Simulation summary

Q: What does MACE-MPA-0 (machine-learned potential) give for the Sr_Y defect (6-fold site) in X2 phase yttrium orthosilicate (1 in 8)?
A: The substitution energy is 2.96 eV.

Q: What does r²SCAN give for Ir2Mg4GeSi(11-20) (space group P-6m2, No. 187) (6.3 Å film)?
A: The work function is 4.12 eV.

Task: estimate the GGA-PBEsol result for P substituting for B in W2B (space group I4/mcm) (1 in 8).
Answer: density of states within about 0.4 eV of the Fermi level 0.560 states/eV per atom

Task: estimate the GGA-PBEsol result for the (100) surface of BaAg2Al2 (space group I4/mmm) (8.9 Å film).
Answer: density of states within about 0.2 eV of the Fermi level 0.647 states/eV per atom